Calculated properties

We ran r2SCAN meta-GGA on S substituting for Br in Th2N2BrCl (space group P21/m) (1 in 4) and found that its M_tot per cell is 1 μ_B and its largest atomic spin magnetic moment is 0.416 μ_B. We ran PBE+D3(BJ) on As_S (site 4 of 4) in monoclinic Cd2Zn3S4Se (space group Cm, monoclinic) (1 out of 12) (remark: doubtful) and found that its M_tot per cell is 0.298 μ_B and its largest atomic spin magnetic moment is 0.045 μ_B.